Calculations on the zinc indium oxide Zn₂₃In₂O₂₆ in No. 38 with DFT-r2SCAN yield a magnetic moment per atom of 0.00 μB/atom.
Calculations on the ruthenium niobium oxide Ru₂NbO₆ in No. 12 with DFT-r2SCAN (remark: the magnetic order is undecided) yield a magnetic moment per atom of 0.00 μB/atom.
With DFT-r2SCAN, we obtain for Ni₂Sr₂SiP in No. 36 a magnetic moment per atom of 0.00 μB/atom.
With r2SCAN+rVV10, we obtain for Ba₂MgB₂O₆ in No. 166 a magnetic moment per atom of 0.00 μB/atom.
With r2SCAN+rVV10, we obtain for CoSbSe in No. 61 a magnetic moment per atom of 0.00 μB/atom.
With DFT-r2SCAN, we obtain for the Pt-Zn compound Pt₃Zn₇ in No. 44 a magnetic moment per atom of 0.00 μB/atom.
Calculations on the Ni-Cu-Al compound Ni₂CuAl in No. 164 with DFT-r2SCAN (remark: the magnetic order is undecided) yield a magnetic moment per atom of 0.08 μB/atom.
Calculations on GaZn₈LiSe₂S₈ in No. 10 with r2SCAN+rVV10 yield a magnetic moment per atom of 0.00 μB/atom.